Calculated properties

Formula; Symmetry; Case; Theory; Result
Cu2CdZnO4; P4/mmm; -; DFT-PBEsol; bulk modulus 175 GPa
In3GaSe2S2; P3m1; ε_biax = -3% in the (0001) plane, all other strains zero; HSE06@PBE; calculated band gap 1.75 eV
Ge8SSe7; Cm; -1.5% uniaxial strain along [010]; rev-vdW-DF2; mean electron mass 0.24 electron masses
AuSbTe2; R3m; -; MACE-MPA-0 (machine-learned potential); energy of formation -0.11 eV per atom
CdHgS2; P3m1; -; DFT-PBEsol; calculated smallest direct gap 0.163 eV
Li3CuB4C4; P2/m; -; DFT-PBE; "lattice constant a 4.768 Å; lattice constant b 2.765 Å; lattice constant c 7.460 Å; density 3.017 g/cm³; mean distance to the nearest neighbour 1.803 Å; β of the conventional cell 100.6 °"
ScTiN2; P4/mmm; -; DFT-PBEsol; "density of states within about 0.2 eV of the Fermi level 0.287 states/eV per atom; mean Fermi velocity 6.619 10⁵ m/s"
ZrMoPd6; Pmm2; -; DFT-PBEsol; density of states within about 0.2 eV of the Fermi level 0.698 states/eV per atom
SrAl2B2S7; R32; -; PBE+D3(BJ); energy of formation -0.95 eV per atom
LiAlS2; R-3m; -; DFT (LDA); "elastic constant C13 26.21 GPa; elastic constant C33 111.0 GPa; elastic constant C44 39.10 GPa; Poisson's ratio (Hill average) 0.204; longitudinal speed of sound in a polycrystal 7.236 km/s; transverse speed of sound in a polycrystal 4.412 km/s"
InSbTe3; Cm; under an applied pressure of 0.5 GPa; PBE0; calculated smallest direct gap 1.657 eV
CdI2-type HfS2; -; biaxially strained by +1% in the (0001) plane; DFT (LDA); volume 21.1 Å³ per atom
ZrSiO4; Cmmm; at the lattice parameters of TiSiO4; DFT (r2SCAN); calculated smallest direct gap 1.817 eV
cubic perovskite RbPbCl3; -; under an applied pressure of 0.5 GPa; revPBE; calculated smallest direct gap 2.123 eV
TaWC2; P4/mmm; biaxially strained by -0.75% in the (001) plane; DFT-PBEsol; "lattice constant a 3.079 Å; lattice constant c 4.417 Å; density 15.41 g/cm³; mean distance to the nearest neighbour 2.177 Å; shortest distance from Ta to its first shell of neighbours 2.177 Å; longest distance from Ta to its first shell of neighbours 2.209 Å"
VCuCl2F; C2/m; -; PET-OMat-S (machine-learned potential); volume 19.0 Å³ per atom